First-principles data

MS-PBEl run on Al4CoHf2 in Cm, no. 8 (remark: doubtful: it includes the strain energy of another functional's geometry) finished: energy of formation = -0.3 eV per atom
MACE-MPA-0 (machine-learned potential) run on C2CoLa in P4/nmm, no. 129 finished: energy of formation = -0.1 eV per atom
r²SCAN run on hexagonal triuranium octoxide, starting from the Amm2 structure finished: energy of formation = -3.4 eV per atom [expt.: U3O8 (α, Amm2): formation enthalpy = -854.1 kcal/mol (298 K, combustion calorimetry)]
DFT-LDA run on CSb2Sc4 in I4/mmm, no. 139 finished: energy of formation = -1.0 eV per atom